Simulation summary

Compound, Space group, Theory, Result
LaF₃, P6₃/mmc, r2SCAN, electronic permittivity 2.76; lowest optical vibration 68 cm⁻¹; top vibration frequency 462 cm⁻¹
KHClF, Ima2, r2SCAN, "electronic permittivity 2.14; lowest optical vibration at Γ 56 cm⁻¹; highest vibration at Γ, with the longitudinal shift 2775 cm⁻¹; mean frequency of the polar vibrations 78 cm⁻¹"